DFT results

Compound, System, Method, Remark, "Defect formation energy, q = -1 [eV]"
Cl_i in a-InGaZnO4 (quench rate 270 K/ps), "at a site where it rests at charge -1 as a chloride ion, with Cl bonded to Zn at 2.39 Å, In at 2.53 Å, Ga at 2.57 Å, Fermi level at the conduction band minimum, against ½Cl2", HSE06 (relaxed in HSE06), a learned potential made the glass; not checked against measurements; one site in one model; includes a lasting rearrangement of the glass, -1.13